First-principles data

a-InGaO (In:Ga = 2:1), O atom (neighbours Ga at 1.90 Å (which has 5 O), Ga at 1.99 Å (4 O), In at 2.13 Å (6 O), In at 2.43 Å (6 O); 2.79 Å from the defect) at an O vacancy (charge +2; the missing O was bonded to 1 In and 2 Ga; nearest metals Ga at 2.3 Å, Ga at 2.4 Å, In at 2.4 Å, Ga at 3.1 Å and Ga at 3.1 Å) / r²SCAN (remark: not checked against measurements; a learned potential made the glass; the structure isn't a minimum in HSE06; includes a lasting rearrangement of the glass; without the cell's charged background, about 0.2 eV higher per unit of positive charge; with the core hole its sign may differ) / initial-state chemical shift of the O 1s binding energy from its mean in the defect-free film: 0.66 eV / initial-state chemical shift of the O 1s XPS binding energy from the same atom's defect-free value: 0.98 eV
amorphous In-Ga oxide (In:Ga = 1:5), O atom (bonded to 3 Ga; 2.56 Å from the defect) at an O vacancy holding one H (charge -1; as H on metal; the missing O was bonded to 3 Ga; nearest metals Ga at 1.9 Å, Ga at 2.0 Å, Ga at 2.6 Å, Ga at 3.2 Å and Ga at 3.4 Å) / r²SCAN (remark: not checked against measurements; a learned potential made the glass; metals trap two of the electrons, and in HSE06 such forms are almost never as stable as charge +1; without the cell's charged background, about 0.2 eV higher per unit of positive charge; with the core hole its sign may differ) / initial-state chemical shift of the O 1s binding energy from its mean in the defect-free film: -0.48 eV / initial-state chemical shift of the O 1s XPS binding energy from the same atom's defect-free value: -0.34 eV
InGaZnO₄ (amorphous, low density, 5.24 g/cm³), O atom (bonded to 2 Ga; 2.86 Å from the defect) at an O vacancy holding one H (charge +1; as H on metal; the missing O was bonded to 1 In, 1 Ga and 1 Zn; nearest metals Zn at 1.8 Å, In at 2.0 Å, Ga at 2.8 Å, Zn at 3.0 Å and Zn at 3.3 Å) / r²SCAN (remark: not checked against measurements; a learned potential made the glass; the structure isn't a minimum in HSE06; without the cell's charged background, about 0.2 eV higher per unit of positive charge; with the core hole its sign may differ) / initial-state chemical shift of the O 1s binding energy from its mean in the defect-free film: -0.63 eV / initial-state chemical shift of the O 1s XPS binding energy from the same atom's defect-free value: 0.10 eV
In₂O₃ with an amorphous structure, O atom (bonded to 3 In; 3.62 Å from the defect) at an O vacancy (charge 0; the missing O was bonded to 4 In; nearest metals In at 1.6 Å, In at 1.8 Å, In at 2.2 Å, In at 2.5 Å and In at 3.6 Å) / r²SCAN (remark: not checked against measurements; a learned potential made the glass; with the core hole its sign may differ) / initial-state chemical shift of the O 1s binding energy from its mean in the defect-free film: -0.83 eV / initial-state chemical shift of the O 1s XPS binding energy from the same atom's defect-free value: -0.30 eV
a-InZnO (In:Zn = 5:1), O atom (bonded to 3 In; 3.71 Å from the defect) at an O vacancy (charge +2; the missing O was bonded to 3 In and 1 Zn; nearest metals Zn at 2.5 Å, In at 2.6 Å, In at 2.7 Å, In at 2.7 Å and In at 3.0 Å) / r²SCAN (remark: not checked against measurements; a learned potential made the glass; without the cell's charged background, about 0.2 eV higher per unit of positive charge; with the core hole its sign may differ) / initial-state chemical shift of the O 1s binding energy from its mean in the defect-free film: 0.39 eV / initial-state chemical shift of the O 1s XPS binding energy from the same atom's defect-free value: 0.23 eV
amorphous In-Ga-Zn-O (In:Ga:Zn = 1:3:2), O atom (bonded to 1 In and 2 Ga; 3.68 Å from the defect) at an O vacancy (charge +2; the missing O was bonded to 1 In, 1 Ga and 1 Zn; nearest metals In at 2.4 Å, Zn at 2.4 Å, Ga at 3.2 Å, Ga at 3.3 Å and In at 3.4 Å) / r²SCAN (remark: not checked against measurements; a learned potential made the glass; includes a lasting rearrangement of the glass; without the cell's charged background, about 0.2 eV higher per unit of positive charge; with the core hole its sign may differ) / initial-state chemical shift of the O 1s binding energy from its mean in the defect-free film: 0.61 eV / initial-state chemical shift of the O 1s XPS binding energy from the same atom's defect-free value: 0.56 eV
a-InZnO (In:Zn = 1:1), O atom (bonded to 3 In and 1 Zn; to 2 In and 2 Zn without the defect; 3.47 Å from the defect) at an O vacancy (charge 0; the missing O was bonded to 2 In and 1 Zn; nearest metals In at 1.7 Å, Zn at 2.0 Å, In at 2.2 Å, In at 3.1 Å and Zn at 3.8 Å) / r²SCAN (remark: not checked against measurements; a learned potential made the glass; with the core hole its sign may differ) / initial-state chemical shift of the O 1s binding energy from its mean in the defect-free film: 0.19 eV / initial-state chemical shift of the O 1s XPS binding energy from the same atom's defect-free value: -0.15 eV
amorphous In-Ga-Zn-O (In:Ga:Zn = 5:1:3), O atom (bonded to 3 In and 1 Zn; 3.52 Å from the defect) at interstitial H (charge -1; as H on metal; nearest metals Zn at 1.7 Å, In at 2.0 Å, In at 3.0 Å, Zn at 3.1 Å and In at 3.5 Å) / r²SCAN (remark: not checked against measurements; a learned potential made the glass; usually not the lowest form at this charge; without the cell's charged background, about 0.2 eV higher per unit of positive charge; with the core hole its sign may differ) / initial-state chemical shift of the O 1s binding energy from its mean in the defect-free film: 0.07 eV / initial-state chemical shift of the O 1s XPS binding energy from the same atom's defect-free value: -0.20 eV
a-InZnO (In:Zn = 1:3), O atom (bonded to 1 In and 3 Zn; 3.06 Å from the defect) (the higher in shift of 2 such) at an O vacancy (charge +2; the missing O was bonded to 1 In and 3 Zn; nearest metals In at 2.1 Å, Zn at 2.3 Å, Zn at 2.7 Å, Zn at 3.1 Å and Zn at 3.2 Å) / r²SCAN (remark: not checked against measurements; a learned potential made the glass; without the cell's charged background, about 0.2 eV higher per unit of positive charge; with the core hole its sign may differ) / initial-state chemical shift of the O 1s binding energy from its mean in the defect-free film: 0.68 eV / initial-state chemical shift of the O 1s XPS binding energy from the same atom's defect-free value: 0.26 eV
a-InGaO (In:Ga = 1:2), O atom (neighbours Ga at 1.88 Å (which has 4 O), Ga at 1.89 Å (4 O), In at 2.27 Å (5 O); 2.92 Å from the defect) at an O vacancy holding one H (charge +1; as H on metal; the missing O was bonded to 2 In and 1 Ga; nearest metals Ga at 1.9 Å, In at 2.2 Å, In at 2.4 Å, Ga at 3.0 Å and Ga at 3.4 Å) / r²SCAN (remark: not checked against measurements; a learned potential made the glass; without the cell's charged background, about 0.2 eV higher per unit of positive charge; with the core hole its sign may differ) / initial-state chemical shift of the O 1s binding energy from its mean in the defect-free film: 0.58 eV / initial-state chemical shift of the O 1s XPS binding energy from the same atom's defect-free value: 0.68 eV
amorphous In-Ga-Zn-O (In:Ga:Zn = 10:1:1), O atom (of a hydroxyl; neighbours In at 2.10 Å (which has 6 O), In at 2.20 Å (6 O), In at 2.27 Å (6 O); H at 1.037 Å; 1.04 Å from the defect) at interstitial H (charge +1; as a hydroxyl; nearest metals In at 2.5 Å, In at 2.6 Å, In at 2.8 Å, In at 2.9 Å and In at 2.9 Å) / r²SCAN (remark: not checked against measurements; a learned potential made the glass; the structure isn't a minimum in HSE06; includes a lasting rearrangement of the glass; without the cell's charged background, about 0.2 eV higher per unit of positive charge; with the core hole its sign may differ) / initial-state chemical shift of the O 1s binding energy from its mean in the defect-free film: 0.19 eV / initial-state chemical shift of the O 1s XPS binding energy from the same atom's defect-free value: 0.47 eV
amorphous In-Ga-Zn-O (In:Ga:Zn = 1:1:2), O atom (bonded to 1 Ga and 2 Zn; 2.67 Å from the defect) at an O vacancy holding two H (charge 0; as two H on metals; the missing O was bonded to 1 In and 3 Zn; nearest metals Zn at 1.8 Å, In at 2.1 Å, Zn at 2.1 Å, Zn at 2.6 Å and Zn at 3.5 Å) / r²SCAN (remark: not checked against measurements; a learned potential made the glass; with the core hole its sign may differ) / initial-state chemical shift of the O 1s binding energy from its mean in the defect-free film: -0.43 eV / initial-state chemical shift of the O 1s XPS binding energy from the same atom's defect-free value: -0.08 eV